Formula & System & Method & Remark & Initial-state Ga 1s core-level shift (CLS) from the mean Ga binding energy in the defect-free film [eV] & Initial-state Ga 1s core-level binding energy shift relative to the same atom in the defect-free structure [eV] \\
\hline
amorphous gallium-zinc oxide (1:1 Ga:Zn) & Ga atom (bonded to 4 O; 3.36 Å from the defect) at an O vacancy (charge +2; the missing O was bonded to 2 Ga and 1 Zn; nearest metals Ga at 1.7 Å, Ga at 2.0 Å, Zn at 2.3 Å, Ga at 2.6 Å and Ga at 2.7 Å) & DFT-r2SCAN & not checked against measurements; a learned potential made the glass; without the cell's charged background, about 0.2 eV higher per unit of positive charge; with the core hole its sign may differ & 0.46 & 0.49 \\
amorphous indium-gallium oxide (1:5 In:Ga) & Ga atom (bonded to 4 O; to 5 O without the defect; 2.06 Å from the defect) at an O vacancy (charge +2; the missing O was bonded to 3 Ga; nearest metals Ga at 2.1 Å, Ga at 2.4 Å, Ga at 3.0 Å, Ga at 3.1 Å and Ga at 3.6 Å) & DFT-r2SCAN & not checked against measurements; a learned potential made the glass; includes a lasting rearrangement of the glass; without the cell's charged background, about 0.2 eV higher per unit of positive charge; with the core hole its sign may differ & 0.31 & 0.21 \\
amorphous gallium-zinc oxide (5:1 Ga:Zn) & Ga atom (bonded to 4 O; 3.84 Å from the defect) at an O vacancy with one H 2.4 Å away (charge -1; as H on metal; the missing O was bonded to 2 Ga and 1 Zn; the metals nearest to the vacant site are Ga at 1.5 Å, Zn at 1.7 Å, Ga at 2.1 Å, Ga at 2.6 Å and Ga at 2.9 Å) & DFT-r2SCAN & not checked against measurements; a learned potential made the glass; metals trap two of the electrons; without the cell's charged background, about 0.2 eV higher per unit of positive charge; with the core hole its sign may differ & -0.24 & 0.03 \\
amorphous InGaZnO_x (In/Ga/Zn molar ratio 1/4/1) & Ga atom (bonded to 4 O; 3.98 Å from the defect) at an O vacancy holding one H (charge +1; as H on metal; the missing O was bonded to 1 In, 1 Ga and 1 Zn; nearest metals Ga at 1.9 Å, In at 2.1 Å, Zn at 2.2 Å, Ga at 3.5 Å and Zn at 3.6 Å) & DFT-r2SCAN & not checked against measurements; a learned potential made the glass; without the cell's charged background, about 0.2 eV higher per unit of positive charge; with the core hole its sign may differ & 0.06 & 0.24 \\